DFT results

At the transition-state theory on HSE06-D3(BJ)//r²SCAN+rVV10 level, the reaction Ru(EtCp)* + H2 → RuH(EtCp)* + H* (with that H on an atom that held the fragment) on amorphous Ta$_{2}$O$_{5}$ at 4.7 OH·nm⁻² bearing the O-Ru(EtCp)* species left when Ru(EtCp)(NC4H4) reacts with O-H* and loses its pyrrolyl ligand as pyrrole (cell footprint 1.27 nm², gas pressure set to 10 Pa) (remark: not checked against measurements; one patch of a glass that a learned potential made; the slab has a lower form; with estimated vibrations) shows a log k (base 10, k in s⁻¹) for the surface reaction from the adsorbed state at 250 °C of 0.4.
According to transition-state theory on optB88-vdW//r²SCAN+rVV10, the reaction MoCl5 → MoCl4* + Cl* at a full inhibitor layer of CF3C2H4SH (bound by CF3C2H4SH → C3H4SF3* + ½ H2; 5.6 per nm²) on TiN (100), bare (cell footprint 1.78 nm², gas pressure set to 10 Pa) (remark: not checked against measurements; from a constrained structure, not a true saddle; the top may be a constrained point on the way into the layer; with estimated vibrations) has a log k (base 10, k in s⁻¹) for the surface reaction from the adsorbed state at 400 °C of -27.1.
At the transition-state theory on optB88-vdW//r²SCAN+rVV10 level, the reaction MoO2Cl2 → MoO2Cl* + Cl* at a full inhibitor layer of (dimethylamino)trimethylsilane (bound by SiMe3(NMe2) → SiC5H14N* + ½ H2; 2.0 per nm²), less one molecule per cell, on clean β-Mo$_{2}$N-type tetragonal W$_{2}$N(001) (cell footprint 1.46 nm², gas pressure set to 10 Pa) (remark: not checked against measurements; its electronic state is in doubt; the slab has a lower form; with estimated vibrations) shows a log k (base 10, k in s⁻¹) for the surface reaction from the adsorbed state at 400 °C of 7.3.
According to transition-state theory on optB88-vdW//r²SCAN+rVV10, the reaction [C6H6N]* + Hf(MeCp)2Me2 → Me* + [C6H6N]Hf(MeCp)2Me* (Hf(MeCp)2Me2 = dimethylbis(methylcyclopentadienyl)hafnium) at a full inhibitor layer of aniline (bound by aniline → C6H6N* + ½ H2; 1.9 per nm²) on clean (0001) surface of ruthenium (cell footprint 1.57 nm², gas pressure set to 10 Pa) (remark: not checked against measurements; an unconfirmed saddle; with estimated vibrations) has a log k (base 10, k in s⁻¹) for the surface reaction from the adsorbed state at 250 °C of 9.4.
According to transition-state theory on rev-vdW-DF2//r²SCAN+rVV10, the reaction Si-H* + MoOCl4 → Si-MoOCl3* + HCl on Si(100)-(2×1), with one NH2 and one H on each dimer, and every NH2 on the same side of the row (1.18 nm² cell, gas at 10 Pa) (remark: this method missed its lab check on sticking probabilities; an electron probably moves on adsorption; with estimated vibrations) has a log k (base 10, k in s⁻¹) for the surface reaction from the adsorbed state at 250 °C of 2.7.
At the transition-state theory on HSE06-D3(BJ)//r²SCAN+rVV10 level, the reaction [C5H4N]H* + Hf(NMe2)4 → [C5H4N]Hf(NMe2)3* + HNMe2 (Hf(NMe2)4 = tetrakis(dimethylamido)hafnium) at a full inhibitor layer of pyridine (bound by pyridine → C5H4N* + H*; 2.0 per nm²) on a-MoO$_{3}$ with 4.1 OH/nm² (Mo native oxide model) (cell footprint 1.46 nm², gas pressure set to 10 Pa) (remark: not checked against measurements; from a constrained structure, not a true saddle; its electronic state is in doubt; one patch of a glass that a learned potential made; with estimated vibrations) shows a log k (base 10, k in s⁻¹) for the surface reaction from the adsorbed state at 250 °C of 7.5.
According to transition-state theory on HSE06-D3(BJ)//r²SCAN+rVV10, the reaction MoCl5 → MoCl5* (in which the surface's Si-Ge bond parts) on Si$_{0.5}$Ge$_{0.5}$(100)-(2×1) with the dangling bond of each dimer atom saturated by one H (cell footprint 1.22 nm², gas pressure set to 10 Pa) (remark: r2SCAN+rVV10 missed its lab check on sticking probabilities; a structure isn't fully relaxed; one random arrangement of the alloy; other bonds change too; with estimated vibrations) has a log k (base 10, k in s⁻¹) for the surface reaction from the adsorbed state at 250 °C of 5.0.
According to transition-state theory on ωB97M-V//r²SCAN+rVV10, the reaction [C6H5O]* + HfCl4 → Cl* + [C6H5O]HfCl3 at a full inhibitor layer of phenol (bound by phenol → C6H5O* + H*; 1.7 per nm²) on a-Si$_{3}$N$_{4}$ with an areal density of 4.3 per nm² for NH$_{2}$ and 4.3 per nm² for NH (cell footprint 1.16 nm², gas pressure set to 10 Pa) (remark: not checked against measurements; its edge-sharing tetrahedra may be unusually reactive; one patch of a glass that a learned potential made; the slab has a lower form; with estimated vibrations) has a log k (base 10, k in s⁻¹) for the surface reaction from the adsorbed state at 250 °C of -7.4.
According to transition-state theory on ωB97M-V//r²SCAN+rVV10, the reaction [C2H3O2]* + Ru(acac)2(CO)2 → [C2H3O2]Ru(acac)2(CO)* + CO (Ru(acac)2(CO)2 = bis(acetylacetonato)dicarbonylruthenium) at a full inhibitor layer of acetic acid (bound by AcOH + OH* → C2H3O2* + H2O; 0.7 per nm²) on methylated amorphous SiO$_{2}$ as a model for SiOCH, with 2.8 Si–CH$_{3}$ nm⁻² and 1.4 OH nm⁻² (cell footprint 1.45 nm², gas pressure set to 10 Pa) (remark: not checked against measurements; crowded by its periodic images; one patch of a glass that a learned potential made; the slab may have a lower form; with estimated vibrations) has a log k (base 10, k in s⁻¹) for the surface reaction from the adsorbed state at 250 °C of -11.9.
According to transition-state theory on optB88-vdW//r²SCAN+rVV10, the reaction Hacac → C5H8O2* (in which its C bonds to the surface's N; Hacac = acetylacetone (enol)) on bare cubic TaN(100), distorted (1.54 nm² cell, gas at 10 Pa) (remark: r2SCAN+rVV10 missed its lab check on sticking probabilities; a structure isn't fully relaxed; its electronic state is in doubt; the ideal slab's distortion is peculiar to this cell; with estimated vibrations) has a log k (base 10, k in s⁻¹) for the surface reaction from the adsorbed state at 250 °C of -3.1.
At the transition-state theory on optB88-vdW//r²SCAN+rVV10 level, the reaction C4H7O* + H2 → C4H8O + H* at a full inhibitor layer of butanoic acid (bound by nPrCOOH → C4H7O* + O* + ½ H2; 3.9 per nm²) on clean (110) surface of molybdenum (cell footprint 1.54 nm², gas pressure set to 10 Pa) (remark: r2SCAN+rVV10 missed its lab check on layers' densities and losses; the top comes before the co-reactant splits; with estimated vibrations) shows a log k (base 10, k in s⁻¹) for the surface reaction from the adsorbed state at 250 °C of 12.8.
According to transition-state theory on HSE06-D3(BJ)//r²SCAN+rVV10, the reaction Hf(MeCp)2Me(OMe) → Hf(MeCp)2(OMe)* + Me* (Hf(MeCp)2Me(OMe) = methoxo(methyl)bis(methylcyclopentadienyl)hafnium) on amorphous Al$_{2}$O$_{3}$ with a surface F density of 7.2 nm⁻² (cell footprint 2.22 nm², gas pressure set to 10 Pa) (remark: r2SCAN+rVV10 missed its lab check on sticking probabilities; a lower path may exist; a structure isn't fully relaxed; one patch of a glass that a learned potential made; the slab has a lower form; with estimated vibrations) has a log k (base 10, k in s⁻¹) for the surface reaction from the adsorbed state at 250 °C of -3.7.
At the transition-state theory on HSE06-D3(BJ)//r²SCAN+rVV10 level, the reaction N-H* + Hf(MeCp)2Me(OMe) → N-Hf(MeCp)2Me* + MeOH (Hf(MeCp)2Me(OMe) = methoxo(methyl)bis(methylcyclopentadienyl)hafnium) on amorphous Si2N2O with 1.7 NH2, 3.4 OH and 3.4 NH per nm² (1.18 nm² cell, gas at 10 Pa) (remark: r2SCAN+rVV10 missed its lab check on sticking probabilities; its edge-sharing tetrahedra may be unusually reactive; one patch of a glass that a learned potential made; the slab has a lower form; with estimated vibrations) shows a log k (base 10, k in s⁻¹) for the surface reaction from the adsorbed state at 250 °C of -0.8.
At the transition-state theory on optB88-vdW//r²SCAN+rVV10 level, the reaction HfCp(NMe2)3 → C11H22HfN3* + H* (by C-H scission; HfCp(NMe2)3 = (cyclopentadienyl)tris(dimethylamido)hafnium) at a full inhibitor layer of butyltrihydroxysilane (bound by Si(nBu)(OH)3 → SiC4H11O3* + ½ H2; 5.4 per nm²), less one molecule per cell, on bare Cu(111) (1.48 nm² cell, gas at 10 Pa) (remark: not checked against measurements; a surface atom is drawn up, over an unknown barrier; from a constrained structure, not a true saddle; the inhibitors move aside, over an unknown barrier; the reference layer relaxed to a lower form; with estimated vibrations) shows a log k (base 10, k in s⁻¹) for the surface reaction from the adsorbed state at 250 °C of -18.3.
According to transition-state theory on r²SCAN+rVV10, the reaction O-[C6H11]* + HfCl4 → O-HfCl3* + [C6H11]Cl at a full inhibitor layer of 3-hexyne (bound by hexyne + H* → C6H11*; 2.8 per nm²) on Cu$_{2}$O(100) with 5.6 bridging OH/nm² (model of native copper oxide) (cell footprint 1.43 nm², gas pressure set to 10 Pa) (remark: not checked against measurements; a higher saddle may lie on the way; an unconfirmed saddle; with estimated vibrations) has a log k (base 10, k in s⁻¹) for the surface reaction from the adsorbed state at 250 °C of -16.3.
According to transition-state theory on optB88-vdW//r²SCAN+rVV10, the reaction Mo(PhEt)* + H2 → MoH(PhEt·H)* on amorphous WO3 with 4.1 OH per nm² (a model of tungsten's native oxide), carrying the product of Mo(PhEt)2 → Mo(PhEt)* + PhEt (cell footprint 1.46 nm², gas pressure set to 10 Pa) (remark: not checked against measurements; a higher saddle may lie on the way; a lower path may exist; one patch of a glass that a learned potential made; the precursor's own reaction is doubtful; with estimated vibrations) has a log k (base 10, k in s⁻¹) for the surface reaction from the adsorbed state at 250 °C of 6.9.